Ta2AgAl5 in P4/mmm, neutral Ag vacancy, 32-atom cell / r²SCAN / mean outward NN displacement Δr around the defect: -0.055 Å / greatest distance moved by any host atom: 0.133 Å
monoclinic Cd4PbS5 in C2/m, neutral sulfur vacancy (next to 6 Cd), 30-atom supercell / GGA-PBEsol / mean outward NN displacement Δr around the defect: -0.270 Å / greatest distance moved by any host atom: 0.498 Å
trigonal Al10MoW in P312, neutral aluminum vacancy (site 4 of 5), 36-atom supercell / r²SCAN / mean outward NN displacement Δr around the defect: -0.033 Å / greatest distance moved by any host atom: 0.122 Å
W3MoS8 in Pmm2, neutral W vacancy (site 3 of 3), 24-atom cell / PBE+D3(BJ) / mean outward NN displacement Δr around the defect: -0.014 Å / greatest distance moved by any host atom: 0.048 Å
InAlP2 in P-4m2, neutral P-on-Al antisite, 32-atom cell / GGA-PBEsol / mean outward NN displacement Δr around the defect: 0.027 Å / greatest distance moved by any host atom: 0.036 Å
sulvanite-type TaCu3Se4, neutral copper antisite on the tantalum site, 32-atom supercell / GGA-PBE / mean outward NN displacement Δr around the defect: -0.036 Å / greatest distance moved by any host atom: 0.060 Å
tetragonal K2BrCl in P4/mmm, neutral chlorine vacancy, 32-atom supercell / r²SCAN / mean outward NN displacement Δr around the defect: 0.057 Å / greatest distance moved by any host atom: 0.058 Å
SC16 GaAs, neutral gallium antisite on the arsenic site, 32-atom supercell / GGA-PBE / mean outward NN displacement Δr around the defect: -0.017 Å / greatest distance moved by any host atom: 0.268 Å
hexagonal NbTa3Se8 in P-6m2, neutral niobium antisite on the tantalum site (site 1 of 2), 36-atom supercell / PBE+D3(BJ) / mean outward NN displacement Δr around the defect: 0.005 Å / greatest distance moved by any host atom: 0.006 Å
tetragonal Co2CeSi2 in I4/mmm, neutral cerium vacancy, 25-atom supercell / GGA-PBEsol / mean outward NN displacement Δr around the defect: -0.006 Å / greatest distance moved by any host atom: 0.047 Å
monoclinic Si5C2Ge3 in Cm, neutral carbon vacancy (site 1 of 2), 30-atom supercell / r²SCAN / mean outward NN displacement Δr around the defect: -0.060 Å / greatest distance moved by any host atom: 0.844 Å
Au2InSnSb2 in R3m, neutral Au-on-Sn antisite, 24-atom cell / GGA-PBE / mean outward NN displacement Δr around the defect: -0.045 Å / greatest distance moved by any host atom: 0.147 Å
tetragonal PtBaSi3 in I4mm, neutral barium vacancy, 25-atom supercell / r²SCAN / mean outward NN displacement Δr around the defect: -0.138 Å / greatest distance moved by any host atom: 0.319 Å
HfNbCN in R3m, neutral N-on-C antisite, 28-atom cell / GGA-PBEsol / mean outward NN displacement Δr around the defect: 0.019 Å / greatest distance moved by any host atom: 0.031 Å
rhombohedral CdSnSeTe in R3m, neutral tin vacancy, 28-atom supercell / r²SCAN / mean outward NN displacement Δr around the defect: 0.045 Å / greatest distance moved by any host atom: 0.161 Å
orthorhombic PtRuRe2Si2 in Pmn21, neutral platinum vacancy, 24-atom supercell / GGA-PBEsol / mean outward NN displacement Δr around the defect: -0.276 Å / greatest distance moved by any host atom: 0.343 Å